Simulation summary

compound & space group & functional & frequency of the highest phonon mode [cm^-1] & highest LO phonon frequency at Γ [cm^-1] & mean phonon frequency [cm^-1] & equivalent Debye temperature for the first phonon frequency moment [K] & largest frequency gap in the phonon band structure [cm^-1] & ZPE [meV per atom] \\
\hline
CaSn2Te3 & Immm, orthorhombic & r2SCAN+rVV10 & 189 & 189 & 92 & 176 & 19 & 17.1 \\